Computed values

Formula; Space group; System; Method; Result
Rh-Pt-In compound RhPt5In2; Pbam; Au_Rh defect, 1 out of 4; r²SCAN; "lattice parameter a 5.677 angstrom; b-axis length 11.37 angstrom; cell length c 3.997 angstrom; average distance from the dopant site to its 12 nearest neighbors 2.857 angstrom; volume change per atom 0.747 %"
Ba-Mg-Cu compound BaMgCu; P4/nmm; (100) slab, 4.3 Å thick; PET-MAD-S 1.6 (machine-learned potential); surface energy σ 0.6 J m-2